InAl3P4 in P-43m, Er on Al's site, an ordered alloy
functional: HSE
Er–P nearest-neighbour bond length for charge 0: 2.65 Å
off-center displacement of Er (charge state 0): 0.02 Å